rev-vdW-DF2 gives the band of the bend of OH bonded to Ga and In (the lower in wavenumber of 2 such; one mode per cell) at the reacting site after the step O-H* + HfCl4 → O-HfCl3* + HCl on a-InGaZnO4 (6.9 OH/nm²) (cell area 1.2 nm²) (remark: not checked against measurements; one small patch, and a learned potential made the glass; the product may have lower forms) an infrared intensity (per cell, field normal to the surface) of 0.0 km/mol. r²SCAN+rVV10 predicts that the band of the Si-H stretch of SiH bonded to Ge and two Si (2 modes per cell) at the reacting site after the step Si2H6(g) → Si2H5* + H* (at two bonded surface atoms (bare Si and bare Ge)) on Si(110) surface with all other sites capped by H (cell area 1.3 nm²) (remark: not checked against measurements; the product may have lower forms) has an infrared intensity (per cell, field normal to the surface) of 8.6 km/mol. GGA-PBEsol predicts that the band of the antisymmetric Si-O stretch of O bonded to C and Si (mixed with the skeletal bend at Si bonded to C, N and two O; one mode per cell) at the reacting site after the step N-H* + Si(nPr)(OMe)3 → N-Si(nPr)(OMe)2* + MeOH on (0001) face of beta-Si3N4 carrying 6.0 NH2 sites and 6.0 NH sites per nm² (cell area 1.5 nm²) (remark: not checked against measurements; the product may have lower forms) has an infrared intensity (per cell, field normal to the surface) of 7.9 km/mol. r²SCAN+rVV10 gives the band of the antisymmetric deformation of CH3 bonded to C (8 modes per cell) at the reacting site after the step O-SiMe3* + [AlMe2(OiPr)]2 → O-Al2Me3(OiPr)2* + SiMe4 (earlier: SiMe3(NMe2) binds at O-H and loses NMe2 as HNMe2) on low-cristobalite SiO2(101) (single-silanol coverage: 4.9 nm⁻²) (cell area 1.6 nm²) (remark: not checked against measurements; the product may have lower forms) an infrared intensity (per cell, field normal to the surface) of 12 km/mol. rev-vdW-DF2 gives the band of the symmetric C-H stretch of CH2 bonded to C and Zn (one mode per cell) at the reacting site after the step ZnEt2 → ZnEt* + Et* on clean Mo(110) surface (cell area 1.1 nm²) (remark: not checked against measurements; the product may have lower forms) an infrared intensity (per cell, field normal to the surface) of 1.8 km/mol. r²SCAN+rVV10 gives the band of the bend of OH bonded to two Al (2 modes per cell) at the reacting site before the step O-H* + O-Hf(OH)3* → (O)2Hf(OH)2* + H2O (earlier: HfCl4 binds at O-H and loses Cl as HCl, then H2O replaces the grafted group's Cl with OH, releasing HCl (three times)) on hydroxylated α-Al2O3(0001) surface with 15.3 bridging OH groups per nm² (cell area 1.4 nm²) (remark: not checked against measurements) an infrared intensity (per cell, field normal to the surface) of 24 km/mol. rev-vdW-DF2 predicts that the band of the C-H stretch of CH3 bonded to Ru and Si (the 2nd highest in wavenumber of 3 such; one mode per cell) at the reacting site before the step Cl* + SiMe3* → SiMe3Cl (earlier: SiMe3Cl dissociates at its bond to Cl) on clean Ru(0001) surface (cell area 1.0 nm²) (remark: not checked against measurements) has an infrared intensity (per cell, field normal to the surface) of 0.2 km/mol. GGA-PBEsol predicts that the band of the symmetric N-C stretch of CH3 bonded to N (one mode per cell) at the reacting site after the step O-H* + SiMe2(NMe2)2 → O-SiMe2(NMe2)* + HNMe2 on hydroxylated monoclinic HfO2(-111) slab carrying 2.3 bridging and 2.3 terminal OH groups per square nanometer (cell area 1.3 nm²) (remark: not checked against measurements; the product may have lower forms; rough, from few k-points) has an infrared intensity (per cell, summed over both in-plane directions) of 63 km/mol.